Calculated properties

Within DFT-r2SCAN, an O atom (bonded to 1 In, 2 Ga and 1 Zn; 4.00 Å from the defect) at interstitial H (charge -1; as a hydroxyl; nearest metals Zn at 2.3 Å, Ga at 2.3 Å, Ga at 2.5 Å, Ga at 2.6 Å and Zn at 2.9 Å) in amorphous InGaZnO4 (remark: such values missed their lab check; a learned potential made the glass; it may ionize in a larger cell; metals trap two of the electrons, and in HSE06 such forms are almost never as stable as charge +1) is found to have an electric quadrupole coupling constant C_Q of the O-17 nucleus of -3.90 MHz and a η (EFG) of 0.77.